Calculated properties

- gaseous ZrCl3(NCMe), name: (acetonitrile)trichlorozirconium: ωB97M-V//ωB97X-D3(BJ) (remark: not checked against measurements) adiabatic electron affinity 2.79 eV
- gaseous ZrF3(AsH3), name: (arsine)trifluorozirconium: ωB97M-V//ωB97X-D3(BJ) (remark: not checked against measurements) adiabatic electron affinity (the anion is in loosely held pieces) 0.89 eV
- gaseous Ni(vtms)(CO)3, name: tricarbonyl(vinyltrimethylsilane)nickel: B2GP-PLYP-D3(BJ)//ωB97X-D3(BJ) (remark: not checked against measurements; the double hybrid and the other functionals disagree; spin-contaminated) adiabatic electron affinity (the anion is rearranged) -0.60 eV, anion vertical detachment energy (the anion is rearranged) 0.46 eV
- gaseous CoCp(PMe3), name: (cyclopentadienyl)(trimethylphosphine)cobalt: B2GP-PLYP-D3(BJ)//ωB97X-D3(BJ) (remark: not checked against measurements; spin-contaminated; an electronic state is unsure; more diffuse functions might bind the anion more; the ion is at best metastable; a dipole-bound anion wouldn't show in this basis) adiabatic electron affinity -0.60 eV
- gaseous Sn(dmae)2, name: bis(2-dimethylaminoethoxo)tin: r2SCAN-D4//ωB97X-D3(BJ) (remark: not checked against measurements; the ion is at best metastable) adiabatic electron affinity (the anion is rearranged) -0.22 eV, anion vertical detachment energy (the anion is rearranged) 1.36 eV
- gaseous CoCp(NCMe), name: (acetonitrile)(cyclopentadienyl)cobalt: ωB97M-V//ωB97X-D3(BJ) (remark: not checked against measurements; a ground state's spin is unsure; the ion may have a lower form) adiabatic electron affinity 0.82 eV
- gaseous Ni(PF3), name: (trifluorophosphine)nickel: CCSD(T)//ωB97X-D3(BJ) (remark: not checked against measurements; spin-contaminated; this method's vertical and adiabatic electronic energies are in an impossible order, so at least one is poor) adiabatic electron affinity 0.67 eV
- gaseous Rh(hfac), name: (hexafluoroacetylacetonato)rhodium: B2GP-PLYP-D3(BJ)//ωB97X-D3(BJ) (remark: not checked against measurements; a ground state's spin is unsure; this method's vertical and adiabatic electronic energies are in an impossible order, so at least one is poor) adiabatic electron affinity 1.41 eV
- gaseous W(C2H4)(CO)5, name: pentacarbonyl(ethylene)tungsten: r2SCAN-D4//ωB97X-D3(BJ) (remark: not checked against measurements) adiabatic electron affinity (the anion is in loosely held pieces) 1.03 eV, anion vertical detachment energy (the anion is in loosely held pieces) 2.31 eV
- gaseous CrO(OH)(OiPr), name: hydroxo(isopropoxo)oxochromium: ωB97M-V//ωB97X-D3(BJ) (remark: not checked against measurements) adiabatic electron affinity 1.78 eV